At the ωB97M-V//r2SCAN+rVV10 level, the reaction O-H* + HfCl4 → O-HfCl3* + HCl at a full inhibitor layer of benzotriazole (bound by benzotriazole + OH* → C6H4N3* + H2O; 2.1 per nm²) on amorphous SiO2 surface with an OH density of 4.1 nm⁻² (surface cell area 1.45 nm²) (remark: not checked against measurements; one patch of a glass that a learned potential made; the slab has a lower form) shows a ΔETS (vs. separated reactants) of -0.27 eV, an activation energy from the adsorbed state of 0.95 eV, a TS energy on the inhibited surface relative to that on the uninhibited surface, each at its best site of 0.44 eV, a reaction energy with the products still adsorbed, referenced to the separated reactants of -0.41 eV and a net reaction energy with reactants and products at infinite separation of -0.27 eV. According to r2SCAN+rVV10, Y–Ce co-doped polar o-phase HfO2 (Pca2_1) with Y on 6.25% and Ce on 3.12% of cation sites, compensated by vacancies on 1.56% of O sites (σ = 0, one Hf29Y2CeO63 SQS supercell, coherent polarization reversal with polar/spacer layer exchange) (remark: another path to the same state is lower) has a volume per cation site (TS) of 35.67 Å³ and a computed VBM–CBM gap (at the transition state) of 2.2 eV. According to r2SCAN+rVV10//rev-vdW-DF2, the reaction MoCp2* + H* → Mo(Cp)* + CpH* on Si-terminated Mo3Si(110) (remark: this method puts whole depositions too far uphill) has a reaction energy E_rxn, non-interacting separate adsorbates of -1.49 eV. At the DFT-r2SCAN level, an O atom (bonded to 1 In and 2 Ga; 2.82 Å from the defect) at interstitial H (charge +1; as a hydroxyl; nearest metals In at 2.7 Å, In at 2.8 Å, In at 2.9 Å, In at 2.9 Å and In at 3.0 Å) in amorphous indium gallium zinc oxide with an atomic ratio of In:Ga:Zn = 2:3:1 (remark: such values missed their lab check; a learned potential made the glass) shows a ¹⁷O C_Q of 5.33 MHz and a ηQ of 0.57. At the HSE06 on r2SCAN+rVV10 geometries level, P21/c ZrO2 with 6.25% of the cations replaced by Y, charge-balanced by O vacancies at 1.56% site concentration (in-plane cell vectors of the polar phase's (001) plane scaled by -3% biaxial strain, own orientation of lowest energy, one special quasi-random Zr30Y2O63 cell) (remark: not checked against measurements) shows an energy above the polar Pca2_1 film of -36.9 meV per formula unit. At the CCSD(T)//ωB97X-D3(BJ) level, the gas-phase dissociative electron attachment e⁻ + SiH2Et → SiHEt⁻ + H (remark: not checked against measurements) shows a reaction threshold energy from thermochemistry at 0 K of 2.07 eV. At the ωB97X-D3(BJ) level, gaseous MoBr2(CO)3⁻ (doublet, anion of: dibromotricarbonylmolybdenum) shows a minimum center–ligand bond length r(Mo–Br) of 2.549 Å, a largest Mo–Br separation between centre and ligand of 2.564 Å, a minimum center–ligand bond length r(Mo–C) of 1.925 Å, a largest Mo–C separation between centre and ligand of 1.976 Å, a Br-Mo-Br bond angle of 97 ° and a smallest Br–Mo–C bond angle of 87 °. According to r2SCAN ΔSCF on r2SCAN+rVV10 geometries, an Al atom (bonded to O and 2 C, and to O of the surface) of intact adsorbed AlMe2(OiPr) on Ru(0001)-(2×2) with 0.25 ML of O in hcp sites (θ = 0.99 nm⁻²) (remark: not checked against measurements) has a core-level Al 2p3/2 binding-energy shift (relative to Al bonded to O and 2 C in gaseous AlMe2(OiPr), after adding the adsorbate-free surface's work function) of -1.64 eV, an initial-state part of the Al 2p3/2 shift (relative to Al bonded to O and 2 C in gaseous AlMe2(OiPr), after adding the adsorbate-free surface's work function) of 0.35 eV and a final-state (screening) part of the Al 2p3/2 shift (relative to Al bonded to O and 2 C in gaseous AlMe2(OiPr), after adding the adsorbate-free surface's work function) of -1.99 eV. At the detailed balance with unit sticking on r2SCAN+rVV10//rev-vdW-DF2 level, Pt(CH3)3Cp adsorbed on Si-terminated PtSi(011) (axes b < a < c) (remark: the same calculation in rev-vdW-DF2 missed its lab check on binding energies) shows a log10 of the desorption rate constant in s⁻¹ at 200 °C of 7.2, a log10 of the desorption rate constant in s⁻¹ at 300 °C of 9.0 and a log10 of the desorption rate constant in s⁻¹ at 400 °C of 10.2. At the PBE0-D3(BJ)//ωB97X-D3(BJ) level, the electron-induced loss of a singly charged fluorine cation from gas-phase GeFBr2 leaving neutral GeBr2 and 2 free electrons (remark: not checked against measurements) shows a reaction threshold energy from thermochemistry at 0 K of 20.66 eV. According to r2SCAN with semicore states, a Ga atom (bonded to 4 O at 1.80 to 1.93 Å) in a-InGaZnO4 at a low density of 4.75 g/cm³ (undefected host, quenched structure no. 4) (remark: such values missed their lab check; a learned potential made the glass) has a ⁷¹Ga quadrupolar coupling constant C_Q of 19.9 MHz. According to LAK + Landauer transport, fcc Cu asymmetric Σ75 grain boundary (3 -4 0)/(2 -11 10) (52.2°) with interstitial C (70 sites prescreened with a machine-learned potential, this one at rank 2 from the most stable, 1.04 solute atoms per square nanometre) (remark: the same calculation in r2SCAN missed its lab check on pure metals' clean boundaries) has a solute-induced increase in specific grain boundary resistance of 0.1 fΩ m², a RA product of 0.302 fΩ m², a mean probability of electron backscattering at the interface of 26.1 % and an area-normalized Landauer conductance of 0.8624 ×10¹⁵ S/m². According to RPBE on r2SCAN+rVV10 geometries, a wurtzite Al0.67Sc0.33N(0001) film sandwiched between Ti-terminated TiN(111) electrodes under short-circuit conditions (8 cation planes thick, ordered alloy with zigzag chains of the rarer cation, rock-salt TiN strained to fit the film, single domain, with 1/3 N added for each outermost cation at its top interface, at the bottom electrode) (remark: the same calculation in r2SCAN+rVV10 missed its lab check; the electrode is strained by up to 5.6%; an interface reacted; carriers spilled into the film in r2SCAN+rVV10, so barriers and fields reflect a pinned band edge, not the interface; includes any change in the interface's bonding) has a ΔΦB for electrons (P away from electrode − P toward electrode) of -1.10 eV. According to r2SCAN-D4/SMD//B3LYP-D4 with 12 explicit outer waters, the aqueous half-reaction [CuF2(H2O)4] + e⁻ ⇌ [CuF2(H2O)2]⁻ + 2 H2O (remark: the method's mean absolute error on like measurements is 0.30 V; a structure keeps a stray imaginary mode) has a standard potential E° vs. SHE of -0.07 V. According to ωB97M-V//ωB97X-D3(BJ), the gas-phase dissociation nacnac⁻ → CH3NC(CH3)CHCCH3⁻ + NMe (parent molecule: the neutral radical of the N,N'-dimethyl-2,4-pentanediiminato ligand) (remark: not checked against measurements) has a ΔE of dissociation at 0 K of 4.57 eV. At the transition-state theory on rev-vdW-DF2//r2SCAN+rVV10 level, the reaction AsH3(g) → AsH2* + H* (dissociative adsorption; AsH2 goes to the Ga atom and H to the P atom) at two bonded surface atoms (bare Ga and bare P) on clean GaP(110) (1.25 nm² cell) (remark: r2SCAN+rVV10 missed its lab check on barriers) shows a log10 of the gas-surface reaction rate per available site (s⁻¹) at a reactant partial pressure of 1 Torr and 400 °C of -0.7, a log10 of the gas-surface reaction rate per available site (s⁻¹) at a reactant partial pressure of 1 Torr and 550 °C of 0.0, a log10 of the gas-surface reaction rate per available site (s⁻¹) at a reactant partial pressure of 1 Torr and 700 °C of 0.5, a lg(k/s⁻¹) for passage over the barrier from the adsorbed state at 400 °C of 5.6, a lg(k/s⁻¹) for passage over the barrier from the adsorbed state at 550 °C of 6.9 and a lg(k/s⁻¹) for passage over the barrier from the adsorbed state at 700 °C of 7.9. According to RPBE//r2SCAN+rVV10, the reaction SiH2Cl2(g) → SiHCl2* + H* (dissociative adsorption) at the two atoms of one dimer (bare Si and bare Si) on adsorbate-free Si(001)-(2×1) with one Sb atom immediately below the reaction site (2.36 nm² supercell) (remark: r2SCAN+rVV10 missed its lab check on barriers) has an activation barrier relative to the adsorbed state of 0.31 eV, a relative energy of the transition state (zero = separated reactants) of 0.48 eV, an Ea,rev of 1.90 eV and an energetic span δE, max(Ej − Ei) with state j after state i of 0.48 eV. At the ωB97M-V/C-PCM//B3LYP-D4 level, the aqueous reaction HF + Ge(OH)(GeH3)3 → GeH4 + GeF(OH)(GeH3)2 (undissociated molecules at 1 mol/L in pure water, no explicit solvent) (remark: checked against only a few measurements) shows a change in Gibbs energy on reaction at 25 °C of -42.4 kJ mol⁻¹. At the rev-vdW-DF2 level, CH3C(C)CH2 adsorbed on the W(110) surface shows a q_Bader(ads) of -1.27 e, a work function shift on adsorption at 1 adsorbate per 1.14 nm² of -0.45 eV and a highest adsorbate normal-mode frequency (harmonic approximation) of 3017 cm-1. At the RPBE//r2SCAN+rVV10 level, the removal of one surface atom as TiF(g) on TiN(100) slab, initially bare, with F surface coverage of 8.4 atoms per square nanometre (0.71 nm² supercell) (remark: not checked against measurements; an upper bound) shows an energy of removal at the most favourable site found, using surface ligands where any are needed of 6.31 eV. At the DFT-HSE06 level, wurtzite-structure AlN containing 16.7 at.% boron and 16.7 at.% gadolinium relative to total cations (fully relaxed Al32B8Gd8N48 supercell, one special quasi-random structure) (remark: the same calculation in r2SCAN+rVV10 missed its lab check) shows a squared thickness-mode coupling factor k_t² of 7.8 %. At the PBE0-D4//rev-vdW-DF2 level, solid Ga(PMe3)Cl3 (hypothetical molecular crystal built by substitution into the Al analogue's structure, P21/m, 2 f.u. per primitive cell) (remark: the same calculation in rev-vdW-DF2 missed its lab check on differences between like compounds) shows an electronic sublimation energy (no vibrational corrections) of 123.2 kJ mol⁻¹, a subl. enthalpy (298 K) of 118.4 kJ mol⁻¹ and a DFT-D4 dispersion term in the electronic sublimation energy of 87.2 kJ mol⁻¹. At the DFT-r2SCAN level, an O atom (bonded to 2 In and 1 Ga; 3.57 Å from the defect) at an O vacancy (charge 0; the missing O was bonded to 3 In; nearest metals In at 1.8 Å, In at 2.0 Å, In at 2.6 Å, Ga at 3.4 Å and Ga at 4.0 Å) in amorphous indium gallium zinc oxide with an atomic ratio of In:Ga:Zn = 1:2:1 (remark: not checked against measurements; a learned potential made the glass; includes a lasting rearrangement of the glass; with the core hole its sign may differ) shows an initial-state O 1s core-level shift (CLS) from the mean O binding energy in the defect-free film of -0.09 eV and an O 1s BE shift (initial state only, same atom, defective minus pristine) of 0.04 eV. According to RPBE-D3//r2SCAN+rVV10, InCl3 on hydroxyl-covered wurtzite ZnO(0001), bridging OH density 5.6 nm⁻² (associative (non-dissociative) adsorption at 0.92 nm⁻²) (remark: not checked against measurements; the slab has an unscreened polarization field; counts from the monomer, though the vapour can be largely dimers; a bond of the surface opens) has an adsorption energy (negative if bound) of -3.48 eV.